tetragonal GdCo₉Si₂ (I4₁/amd)
functional: DFT (r2SCAN)
plasma energy ħω_p: 2.35 eV
RMS Fermi velocity: 1.95 ×10⁵ m/s
figure of merit ρ0λ: 22.7 ×10⁻¹⁶ Ω m²
ħω_p,min: 2.32 eV
maximum plasma frequency: 2.40 eV
best-axis ρλ: 21.9 ×10⁻¹⁶ Ω m²

cubic CuMn₂S₄ (Fd3̄m)
functional: DFT (r2SCAN)
interband ε2 at 3 eV: 8.6
interband ε2 at 5 eV: 4.8

triclinic La₄Pd₇Au (P1̄)
functional: DFT (r2SCAN)
E_f: -0.79 eV per atom

tetragonal Pr₂WC₂ (P4₂/mnm)
functional: DFT (r2SCAN)
minimum W–C interatomic distance: 2.07 angstrom
minimum Pr–C interatomic distance: 2.52 angstrom

tetragonal Sr₂RhN (P4/mmm)
functional: r²SCAN+rVV10
electron population outside the atomic regions per formula unit: 0.16

Fr2CeF6 (P-3m1)
functional: r²SCAN+U
EFG Vzz (Fr): -7.43 ×10²¹ V/m²
francium electric field gradient (EFG) asymmetry parameter: 0.00
EFG Vzz (Ce): 12.3 ×10²¹ V/m²
cerium electric field gradient (EFG) asymmetry parameter: 0.00
EFG Vzz (F): 2.18 ×10²¹ V/m²
fluorine electric field gradient (EFG) asymmetry parameter: 0.20

Ni6PtB3 (P21/m)
functional: DFT (r2SCAN)
reflectivity at 450 nm: 49 %
reflectivity at 550 nm: 55 %
reflectivity at 633 nm: 59 %
reflectivity at 650 nm: 59 %

rhombohedral TbH₂Br (R3̄m)
functional: r²SCAN+rVV10
E_f: -1.28 eV per atom

tetragonal BaEuAg₂Se₂F₂ (P4mm)
functional: DFT (r2SCAN)
Ag 4d orbital occupancy per atom: 9.9
normalized first moment of the occupied Ag 4d projected density of states about EF: -5.37 eV
Ba 5p orbital occupancy per atom: 5.9
normalized first moment of the occupied Ba 5p projected density of states about EF: -14.20 eV
Eu 5d orbital occupancy per atom: 0.8
normalized first moment of the occupied Eu 5d projected density of states about EF: -5.49 eV

tetragonal Mn₆AlSi (P4/mmm)
functional: DFT (r2SCAN)
first-neighbor distance r(Mn–Mn): 2.56 angstrom
minimum Mn–Si interatomic distance: 2.56 angstrom
minimum Mn–Al interatomic distance: 2.63 angstrom

tetragonal Pt₇AuBi₂Sb₂ (I4/mmm)
functional: DFT (r2SCAN)
V/N: 21.1 Å³/atom

orthorhombic Ca₄Cu₃In (Pmm2)
functional: DFT (r2SCAN)
resistivity–mean free path product along the worst axis: 26.5 ×10⁻¹⁶ Ω m²